Si–Si bond cleavage by water in the Si cluster model SiH$_{2}$(OH)-SiH$_{2}$OH in the aqueous phase, 3 further explicit waters, in pure water, associative path by r2SCAN-D4/SMD//B3LYP-D4 (remark: this method missed its lab check) → Gibbs energy of activation at 25 °C taken as the largest increase from the reactants or any preceding minimum 104.5 kJ mol⁻¹, log10(k$_{Eyring}$/s⁻¹) per bond at 25 °C in pure water -5.5
ZnTe, Si$_{\mathrm{Te}}$ center, with the pure elements as reservoirs by rev-vdW-DF2 with HSE06 band edges (remark: not checked against measurements) → formation energy ΔE$_{f}$ with the Fermi level at the center of the bandgap 2.35 eV, equilibrium charge state for a mid-gap Fermi level -2 e